DFT results

ordered Hf₀.₂₅Zr₀.₅Ti₀.₂₅N [Pmm2] was studied in DFT-r2SCAN, where its length of lattice vector a equals 3.175 Å, its unit-cell parameter b equals 4.501 Å and its c-axis lattice parameter equals 6.358 Å. Within DFT-PBEsol, LaYAl₂O₆ (lanthanum yttrium aluminum oxide) [R32] is found to have a length of lattice vector a of 5.310 Å and a c-axis lattice parameter of 12.85 Å. Within PBE+D3(BJ), a chromium-on-molybdenum substitution (Cr(Mo)) (site 1 of 3) in ordered W₀.₂₅Mo₀.₇₅SSe [P3m1] (1 in 9) (remark: doubtful) is found to have a length of lattice vector a of 3.204 Å, a c-axis lattice parameter of 24.85 Å, a doped-site bond distance d_avg, averaged over the 6 nearest neighbours of 2.434 Å and a ΔV/V (per-atom volumes) of -0.580 %. Within DFT-r2SCAN, a cadmium-on-aluminum substitution (Cd(Al)) (site 2 of 3) in MoAl₅ intermetallic [P6₃22] (1 in 30) is found to have a length of lattice vector a of 4.896 Å, a c-axis lattice parameter of 8.839 Å, a doped-site bond distance d_avg, averaged over the 12 nearest neighbours of 2.830 Å and a ΔV/V (per-atom volumes) of 1.278 %.